Formula & Case & Method & Remark & EB(In 3d5/2) − EB(substrate In 3d5/2) [eV] \\
\hline
clean bixbyite In2O3(111) surface & surface In atom (bonded to 5 O, and to Cl of the adsorbate; 1.3 Å below the adsorbate-free surface's top heavy atom) beside intact adsorbed MoO2Cl2, adsorbed at a surface density of 0.56 × 10¹⁴ per cm² & PBEsol ΔSCF on r²SCAN+rVV10 geometries & its lab check passed, but had no case like this; at best metastable, as a reacted form is lower & 0.48 \\
In0.5Ga0.5As(110) (clean surface) & surface In atom (bonded to 3 As, and to F of the adsorbate; 0.4 Å below the adsorbate-free surface's top heavy atom) beside reacted NF3 (split into F2N (on As) and F (on Ga and In)), adsorbed at a surface density of 0.69 × 10¹⁴ per cm² & HSE06 ΔSCF on r²SCAN+rVV10 geometries & its lab check passed, but had no case like this; the alloy is an ordered stand-in; other products may be lower & 0.36 \\